W2MoSiC4 (space group P3m1), P3m1 order with 30% unlike pairs by LAK (remark: doubtful: it includes the strain energy of another functional's geometry) -> energy relative to the P3m1 order with 20% unlike pairs 3.566 meV/atom